Calculated properties

HSE06 on r²SCAN geometries predicts that a Ga atom (neighbours O at 1.83, 1.87 and 1.88 Å; H at 1.66 Å; nearest metal Ga at 2.95 Å; 1.66 Å from the defect) at an O vacancy holding one H (charge 0; as H on metal; the missing O was bonded to 1 In, 1 Ga and 2 Zn; nearest metals Ga at 1.9 Å, Zn at 2.0 Å, In at 2.2 Å, Zn at 2.7 Å and Ga at 3.5 Å) in underdense amorphous InGaZnO₄ of density 5.53 g/cm³ (remark: not checked against measurements; a learned potential made the glass; it may ionize in a larger cell; this method's Ga and In couplings were 30 to 70% too small in two measured radicals; the isotropic part lacks core polarization; this form is never the stable one in HSE06) has an isotropic hyperfine parameter for ⁶⁹Ga of 124 MHz, a ⁶⁹Ga principal hyperfine coupling (smallest in magnitude) of 118 MHz, a gallium-69 principal hyperfine parameter A of intermediate magnitude of 119 MHz and a principal ⁶⁹Ga hyperfine coupling constant of largest magnitude of 136 MHz.
DFT (PBEsol) predicts that the band of the Mo-O stretch of O bonded to Mo and Si (mixed with the Si-O stretch of O bonded to Mo and Si; one mode per cell) at the reacting site after the step O-MoCl4* + H2O → O-MoCl3(OH)* + HCl (earlier: MoCl5 binds at O-H and loses Cl as HCl) on OH-terminated α-cristobalite SiO₂(101) with 4.9 single Si-OH groups per nm² (in-plane cell area of 1.6 nm²) (remark: not checked against measurements; the product may have lower forms) has an infrared intensity I⊥ (per cell, field perpendicular to the surface plane) of 340 km/mol.